DFT results

Compound  Symmetry  Case  Theory  Remark  Result
LiZn3Sc8Ni4  I4/mmm  -  r²SCAN  -  formation energy -0.39 eV per atom
Li2SiSe2S  Cmc21, No. 36  -  GGA-PBEsol  -  lattice constant a 12.32 Å; lattice constant b 7.025 Å; lattice constant c 5.931 Å; density 3.001 g/cm³; mean distance to the nearest neighbour 2.303 Å; mean distance from S to its 4 nearest neighbours 2.351 Å
BaV2O6(010)  P21/c, No. 14  5.3 Å film  HSE06  -  calculated smallest direct gap 4.354 eV
WMo2VTe8  P3m1, No. 156  neutral native tellurium interstitial, 36-atom cell  GAM  doubtful: the moment doesn't fit the electron count, so bands are partly filled on this k-mesh  net spin moment of the cell 2.821 μB; largest spin moment on one atom 1.082 μB
NbWMo2C2(001)  P21, No. 4  18.2 Å film  r²SCAN  -  density of states within about 0.2 eV of the Fermi level 0.578 states/eV per atom
FeCoTe4  P2/m, No. 10  -  HSE06  -  calculated band gap 0.00 eV
CsCdAs  P4/nmm  (100) surface, 9.2 Å film  HISS  doubtful: it includes the strain energy of another functional's geometry  surface energy 0.37 J/m²
Pb3SnSSe3  Cm  (010) surface, 8.5 Å film  HSE06  -  calculated band gap 1.65 eV
Ni4S(001)  P-421c, No. 114  10.0 Å film  GGA-PBEsol  -  surface energy 2.17 J/m²
MgHfAs  Fmmm, No. 69  -  r²SCAN  -  density of states within about 0.4 eV of the Fermi level 0.383 states/eV per atom; shear modulus (Hill average) 49.82 GPa; Young's modulus (Hill average) 125.4 GPa; Poisson's ratio (Hill average) 0.259; longitudinal speed of sound in a polycrystal 4.467 km/s; transverse speed of sound in a polycrystal 2.549 km/s
MgTiAuAg(110)  F-43m, No. 216  11.4 Å film  r²SCAN+rVV10  -  work function 4.17 eV
SrZnBiH(11-20)  P3m1, No. 156  6.7 Å film  HSE06  -  calculated band gap 1.83 eV